Computed values

transition-state theory on r²SCAN+rVV10 predicts that the reaction Hf(NMe2)4 → C8H23HfN4* + H* (by C-H scission; Hf(NMe2)4 = tetrakis(dimethylamido)hafnium) at a full inhibitor layer of 1-hexyne (bound by BuCCH → C6H9* + ½ H2; 6.3 per nm²), less one molecule per cell, on pristine Ru(0001) (1.57 nm² cell, gas at 10 Pa) (remark: not checked against measurements; from a constrained structure, not a true saddle; with estimated vibrations) has an Arrhenius activation energy of the reaction from the adsorbed state at 250 °C of 3.59 eV, a log₁₀ of the Arrhenius prefactor for the surface reaction starting from the adsorbed state, in s⁻¹, at 250 °C of 8.6, a log10(k/s⁻¹) from the adsorbed state at 250 °C of -25.9 and a log10 of the probability of reaction per gas-surface collision at 250 °C of -40.3.
transition-state theory on r²SCAN+rVV10 gives the reaction Ru(tmm)(CO)3 → Ru(tmm)(CO)2* + CO (Ru(tmm)(CO)3 = tricarbonyl(trimethylenemethane)ruthenium) at a full inhibitor layer of dichlorodimethylsilane (bound by SiMe2Cl2 + H* → SiC2H6Cl* + HCl; 2.6 per nm²), less one molecule per cell, on amorphous Si3N4, surface groups: 4.3 NH2/nm² + 4.3 NH/nm² (1.16 nm² cell, gas at 10 Pa) (remark: not checked against measurements; an unconfirmed saddle; its edge-sharing tetrahedra may be unusually reactive; one patch of a glass that a learned potential made; the slab has a lower form; with estimated vibrations) an Arrhenius activation energy of the reaction from the adsorbed state at 250 °C of 1.84 eV, a log₁₀ of the Arrhenius prefactor for the surface reaction starting from the adsorbed state, in s⁻¹, at 250 °C of 13.5, a log10(k/s⁻¹) from the adsorbed state at 250 °C of -4.3, a base-10 logarithm of the reverse rate coefficient in s⁻¹ at 250 °C of 8.1 and a log10 of the probability of reaction per gas-surface collision at 250 °C of -17.2.